Calculated properties

At the r2SCAN meta-GGA level, a Ga atom (bonded to 5 O; 3.74 Å from the defect) at interstitial H (charge -1; as H on metal; nearest metals Ga at 1.6 Å, Ga at 2.3 Å, Ga at 3.0 Å, Ga at 3.1 Å and Ga at 3.2 Å) in glassy Ga2O3 (remark: not checked against measurements; a learned potential made the glass; usually not the lowest form at this charge; without the cell's charged background, about 0.2 eV higher per unit of positive charge; with the core hole its sign may differ) shows an initial-state Ga 1s core-level shift (CLS) from the mean Ga binding energy in the defect-free film of -0.31 eV and a defect-induced initial-state shift in the Ga 1s binding energy of the same atom of -0.01 eV.
According to binary-encounter-Bethe (BEB) theory on G0W0 levels//ωB97X-D3(BJ), gaseous Te(OH)(OiPr) (name: hydroxo(isopropoxo)tellurium) (remark: not checked against measurements) has a total electron-impact ionization cross section at 70 eV of 17.6 Å², a total electron-impact ionization cross section at 100 eV of 17.1 Å², a total electron-impact ionization cross section at 200 eV of 13.6 Å², a total electron-impact ionization cross section at 500 eV of 7.96 Å² and a total electron-impact ionization cross section at 1000 eV of 4.82 Å².
At the DFT-LDA level, Ca/Sn co-doped rocksalt GaN with 16.7% Ca and 16.7% Sn on the cation sites (fully relaxed Ga32Ca8Sn8N48 supercell, one special quasi-random structure) (remark: the same calculation in r2SCAN+rVV10 missed its lab check) shows a relative energy with respect to the wurtzite phase of 435.5 meV per formula unit.
At the r2SCAN meta-GGA level, an In atom (bonded to 6 O; 2.78 Å from the defect) at an O vacancy holding one H (charge -1; as H on metal; the missing O was bonded to 1 In and 3 Zn; nearest metals In at 1.5 Å, Zn at 1.8 Å, Zn at 1.9 Å, Zn at 2.2 Å and In at 3.3 Å) in indium zinc oxide (amorphous, 1 In per 3 Zn) (remark: such values missed their lab check, which had only other elements; a learned potential made the glass; it may ionize in a larger cell; metals trap two of the electrons, and in HSE06 such forms are almost never as stable as charge +1) shows a ¹¹⁵In C_Q of 69 MHz and a quadrupolar asymmetry parameter ηQ of 0.46.
At the r2SCAN molecular dynamics level, the recoil ejection of SiH3 from the surface of silicon (110) terminated by hydrogen on each top silicon atom, then given 6.4 more hydrogen atoms per nm² (one run with SiH3 recoiling as a unit at an initial 5.11 eV along the outward normal, bound to the surface by 1 Si–Si bond, its Si starting 1.36 Å below the uppermost atom, 1.25 nm² supercell at 0 K) shows a restoring force on SiH3 at 9.19 fs of 1.71 eV/Å, a restoring force on SiH3 at 19.71 fs of 2.01 eV/Å, a restoring force on SiH3 at 31.65 fs of 1.84 eV/Å, a restoring force on SiH3 at 44.49 fs of 1.64 eV/Å, a restoring force on SiH3 at 62.03 fs of 0.97 eV/Å and a restoring force on SiH3 at 84.03 fs of 0.55 eV/Å.
At the r2SCAN+rVV10 level, monoclinic Hf0.75Zr0.25O2, space group P21/c, doped with gadolinium (6.25% of cation sites) and containing 1.56% compensating oxygen vacancies (fully relaxed Hf23Zr7Gd2O63 supercell, one special quasi-random structure) shows an average clamped static dielectric constant of 17.7, a smallest principal value of εr^S (static) of 14.9, a middle principal static relative permittivity at fixed strain of 18.3 and a largest principal static dielectric constant at fixed strain of 19.8.
According to DD-r2SCAN, a complex of an Al-for-Si substitution and a K interstitial in low quartz (SiO2) (charge-state-specific ground-state geometry) (remark: not checked against measurements) has a (+1/0) charge transition level above the VBM of 2.20 eV.
According to r2SCAN meta-GGA, a vacancy of Ge in alpha-quartz GeO2 in P3121 (net spin 1 μB at charge -3 and 0 μB at charge -4) (remark: one charge is never the lowest (negative U); an unsure charge correction) has a configuration-coordinate difference ΔQ between the q = -3 and q = -4 equilibrium geometries of 9.74 amu^½ Å and a largest shift in atomic position between the relaxed -3 and -4 charge states of 0.76 Å.
According to r2SCAN meta-GGA, an O atom (bonded to 3 In; 3.15 Å from the defect) at an O vacancy (charge +2; the missing O was bonded to 3 Ga; nearest metals Ga at 2.0 Å, Ga at 2.1 Å, Ga at 2.2 Å, In at 3.2 Å and Ga at 3.7 Å) in amorphous In-Ga oxide (In:Ga = 1:2) (remark: not checked against measurements; a learned potential made the glass; includes a lasting rearrangement of the glass; without the cell's charged background, about 0.2 eV higher per unit of positive charge; with the core hole its sign may differ) has an initial-state O 1s core-level shift (CLS) from the mean O binding energy in the defect-free film of -0.07 eV and a defect-induced initial-state shift in the O 1s binding energy of the same atom of 0.22 eV.
At the r2SCAN with half a core hole level, an O atom (neighbours Ga at 1.81 Å (which has 4 O), Ga at 1.90 Å (3 O), Zn at 1.96 Å (4 O); 3.1 Å from the defect) at an O vacancy (charge 0; the missing O was bonded to 3 Ga; nearest metals Ga at 1.5 Å, Ga at 1.5 Å, Ga at 2.4 Å, Ga at 2.9 Å and Ga at 3.3 Å) in gallium zinc oxide (amorphous, 5 Ga per 1 Zn) (broadening width 1 eV, energies corrected to reproduce the experimental peak in ZnO) (remark: such values missed their lab check; a learned potential made the glass) shows an E_onset (O K-edge, σ = 0.25 Mb) of 532.45 eV, an absorption-weighted mean photon energy ⟨E⟩ at the O K edge from 528 to 548 eV of 539.11 eV, an O K-edge NEXAFS peak position (1st of 3) of 535.5 eV, an energy position of oxygen K-edge XANES peak 2 of 3 of 538.9 eV and a position of the 3rd of 3 oxygen K-edge X-ray absorption peaks of 546.9 eV.
According to ωB97M-V/SMD//B3LYP-D4, the third transition state in the aqueous cleavage of the Si-N bond of Si(NHSiH3)2(NH2)-NHSiH3 (a cluster model of silicon nitride) by OH⁻ with N(CH3)4⁺ (3 further explicit waters, etchant at 1 mol/L, its parts already together, associative path; at this point: Si-N breaks) has a WBI of the Si–N bond to the leaving group of 0.23, an IAO net charge q(Si) of the central atom of 1.73 e and a charge of the departing N atom in the intrinsic atomic orbital basis of -0.97 e.
At the PBEsol on HSE06 geometries level, a complex of a Mg-for-Zn substitution and a Sn-for-Zn substitution in wurtzite ZnO (charge +1, spin 1/2, about Cs symmetry, nucleus: O with 1 Mg at 1.96 Å and 3 Zn at 1.97 to 2.02 Å, 3.18 Å from the atom with the most spin) (remark: probably depends on the cell's size) shows an isotropic hyperfine interaction with the oxygen-17 nucleus of -19.0 MHz, an anisotropic ¹⁷O hyperfine coupling constant b (A∥ = a + 2b) of -1.00 MHz, a CQ(¹⁷O) of 2.12 MHz and a spin-up minus spin-down electron count in the atom's Voronoi cell of 0.012 electrons.
At the r2SCAN+rVV10 + transition-state theory with a kT/h prefactor level, a near-interface oxygen vacancy in the a-Al2O3/SnO(001) stack (2.7 Å into the amorphous Al2O3 from interface 1, total charge 0, reaction: the O vacancy + H2 → 2 H on its cations) (remark: one path at one site in one model; not checked against measurements) shows a base-10 logarithm of the zero-point-corrected forward rate in s⁻¹ at 125 °C of 6.4 and a base-10 logarithm of the zero-point-corrected forward rate in s⁻¹ at 400 °C of 9.3.
According to HISS, Si on Ge's site next to interstitial H in diamond-cubic Ge in Fd-3m (net spin 0 μB at charge +1 and 1 μB at charge 0) (remark: one charge is never the lowest (negative U); such barriers missed their lab check, and real ones can be far lower) has a Marcus barrier height for electron trapping at the defect with charge +1 of 0.05 eV and a Marcus activation energy for hole capture by the defect in charge state 0 of 2.07 eV.
At the r2SCAN meta-GGA level, an additional Ge atom in porous low-k organosilicate (SiCOH) containing two CH3 groups for every three Si (q = +2, midgap Fermi level, mean over the most stable site in each supercell) (remark: not checked against measurements; the glass is a bond-switching model) shows an incorporation energy with respect to bulk Ge of 4.93 eV and an E_sol (ref. free Ge atom) of 1.06 eV.
At the r2SCAN on HSE06 geometries level, a complex of a F-for-O substitution and a H interstitial in zircon-type ZrSiO4 (charge -1, spin 1/2, about C1 symmetry, nucleus: O with 1 Si at 1.61 Å and 2 Zr at 2.19 Å, 2.19 Å from the atom with the most spin, the lower in isotropic coupling's size of 2 such) shows a spin-up minus spin-down electron count in the atom's Voronoi cell of 0.032 electrons.
According to HSE06 hybrid DFT, a Fe-for-Hf substitution in ferroelectric orthorhombic HfO2 (remark: this charge state isn't settled) has a distance between Fe and its nearest neighbor O in the +4 charge state of 1.78 Å, a magnitude of the Fe displacement from its lattice site for defect charge +4 of 0.50 Å, a distance between Fe and its nearest neighbor O in the 0 charge state of 1.80 Å, a magnitude of the Fe displacement from its lattice site for defect charge 0 of 0.30 Å, a distance between Fe and its nearest neighbor O in the -1 charge state of 1.93 Å and a magnitude of the Fe displacement from its lattice site for defect charge -1 of 0.18 Å.
According to r2SCAN meta-GGA, an In atom (bonded to 6 O; 3.83 Å from the defect) at an O vacancy with one H 2.8 Å away (charge -1; as H on metal; the missing O was bonded to 2 In and 2 Ga; the metals nearest to the vacant site are In at 1.8 Å, Ga at 1.9 Å, In at 2.2 Å, Ga at 2.5 Å and Ga at 3.6 Å) in indium gallium oxide (amorphous, 2 In per 1 Ga) (remark: such values missed their lab check, which had only other elements; a learned potential made the glass; metals trap two of the electrons, and in HSE06 such forms are almost never as stable as charge +1; includes a lasting rearrangement of the glass) has a ¹¹⁵In C_Q of -235 MHz and a quadrupolar asymmetry parameter ηQ of 0.56.
At the BEEF-vdW on rescaled rev-vdW-DF2 geometries level, interstitial boron just below the aluminum-terminated (100) surface of NiAl (energetically most favourable site 2.15–4.3 Å into the slab, at 1.5 B atoms per square nanometre) (remark: the same calculation in rev-vdW-DF2 missed its lab check on pure metals; run without spin, though it may be magnetic) shows a ΔE vs. B(ads) of 2.57 eV.
At the LAK on r2SCAN geometries level, a Ga atom (bonded to 5 O; 3.25 Å from the defect) at interstitial H (charge -1; as H on metal; nearest metals Ga at 1.7 Å, In at 2.1 Å, In at 2.1 Å, In at 2.9 Å and Ga at 3.2 Å) in amorphous In-Ga-Zn oxide (In:Ga:Zn = 3:2:1) (remark: such values missed their lab check; a learned potential made the glass; usually not the lowest form at this charge) shows a ⁷¹Ga quadrupolar coupling constant C_Q of 18.2 MHz.
According to HSE06 hybrid DFT, a complex of a Ga-for-Al substitution and an Al vacancy defect in 2H-AlN (charge -1, spin 1, about C1 symmetry, nucleus: Al with 4 N at 1.87 to 1.90 Å, 1.87 Å from the atom with the most spin) (remark: the isotropic part lacks core polarization) has an isotropic ²⁷Al HFCC of -14.2 MHz and a ²⁷Al dipolar hyperfine coupling b (A∥ = a_iso + 2b) of 0.55 MHz.
At the GGA-PBEsol level, Ga migration in bulk fcc Cu (remark: the same calculation in r2SCAN missed its lab check) shows a substitutional Ga energy relative to the most stable Ga site there of 0.00 eV and a substitutional gallium–copper vacancy pair energy relative to the most stable gallium state there of 1.13 eV.
At the r2SCAN+rVV10 level, the reaction La-O + HBr → La-Br + H-O of one molecule with one La-O bond in La2Si2O7 with an amorphous structure (at one La–O bond of 2.4 Å, chosen for a low-energy transition state, attacked La 9-coordinate in O, leaving O bonded to 1 Si and 2 La at 103° and 134° to the bond, post-reaction structure) (remark: a learned potential made the glass; other bonds change too; the molecule falls apart with no barrier; the attacked bond doesn't fully break) shows a La–O distance (attacked atom to leaving atom) of 2.65 Å, a La···Br separation of the attacked centre and the guest molecule's Br of 3.56 Å, a Br(molecule)–H(transferred) distance of 2.17 Å and a d(O_leaving–H_transferred) of 1.00 Å.
At the HSE06 hybrid DFT level, Si on C's site next to interstitial C in C in Fd-3m (in its lowest form at each charge) shows an ε(+1/0) − E_VBM at ΔV/V = -1.5% (hydrostatic) of 0.928 eV, an ε(+1/0) − E_VBM at ΔV/V = +1.5% (hydrostatic) of 0.915 eV, a thermodynamic transition level +1/0 above the valence band edge for -2% biaxial strain on (001), in the most stable defect orientation of 0.685 eV, a thermodynamic transition level +1/0 above the valence band edge for +2% biaxial strain on (001), in the most stable defect orientation of 0.649 eV, a (+1/0) charge transition level above the VBM at -1% strain under uniaxial stress along [110], most favorable defect orientation of 0.872 eV and a (+1/0) charge transition level above the VBM at +1% strain under uniaxial stress along [110], most favorable defect orientation of 0.842 eV.
At the CCSD(T)//ωB97X-D3(BJ) level, the gas-phase dissociative electron attachment e⁻ + AlCl2(dmae) → AlCl2 + dmae⁻ (dmae: 2-dimethylaminoethoxo) (remark: not checked against measurements) shows a reaction threshold energy from thermochemistry at 0 K of 4.47 eV.
According to optB86b-vdW on r2SCAN geometries, Ni on Au's site in Au in Fm-3m (remark: not checked against measurements) has a heat of solution of Ni from bulk nickel of 0.39 eV.
According to r2SCAN+rVV10, a W-for-Sb substitution in stibnite Sb2S3 in No. 62 (substitutional on Wyckoff letter c (multiplicity 4), sulfur coordination number 5, mean neighbour distance 2.70 Å) (remark: the spin is unsure) has a W local moment for q = +1 (PAW sphere) of 1.50 Bohr magnetons, a W local moment for q = 0 (PAW sphere) of 2.19 Bohr magnetons and a W local moment for q = -2 (PAW sphere) of 2.13 Bohr magnetons.
According to PBE0-D3(BJ)//ωB97X-D3(BJ), the reactant adduct of the vapor-phase abstraction step SnCl2 + SiCl3 → SnCl + SiCl4 (multiplicity = 2) (remark: not checked against measurements) has a ΔH_298 with respect to the isolated reactants of -79.0 kJ/mol.
According to PBEsol on r2SCAN+rVV10 geometries, perovskite CaTiO3 with 1 La and 1 K co-substituted on the Ca site in 8 formula units (lowest arrangement found, stress-free, space group R3, pseudocubic axes a ≤ b ≤ c) (remark: this method missed its lab check) has an ε∞ along a of 6.00, a relative permittivity at optical frequencies for E ∥ b of 6.00 and an electronic (ion-clamped) permittivity along c of 6.00.
According to HSE06 hybrid DFT, an O vacancy whose neighbors include 2 N in place of 2 O, near the interface of a-HfO2 on a-InGaZn4O7 (0.6 angstroms inside the InGaZn4O7 (amorphous) from interface 1) (remark: one site in one model; shallow levels aren't counted; involves a charge at which two N have bonded as N2 or its anion; the defect moves or rebonds away from this site; includes a wider rearrangement of the stack; a more oxidized form may be more stable) has a thermodynamically stable charge state with EF at the valence band maximum of amorphous InGaZn4O7 of 6 e.
According to RPBE//r2SCAN+rVV10, the reaction O-H* + Ta(NtBu)(NEt2)3 → O-Ta(NtBu)(NEt2)2* + HNEt2 (first ligand exchange) on hydroxylated m-ZrO2(001) (7.5 bridging OH nm⁻²) (1.07 nm² simulation cell) (remark: r2SCAN+rVV10 missed its lab check on barriers; a lower path may exist; the path ends above the lowest product, and the step's own rise may be far lower) has a maximum uphill energy along the full pathway through desorption, from any state to any later one of 2.16 eV.
According to r2SCAN+rVV10, the reaction Al* + 3 F* + 3 CF3COOH(g) → Al(CF3COO)3(g) + 3 HF(g) at the added Al atom (originally bonded to 5 F) on α-AlF3(01-12) with an added AlF3 monomer (in-plane supercell area: 1.92 nm2) (remark: this method missed its lab check on which materials etch) has an overall reaction energy per atom removed of 3.44 eV.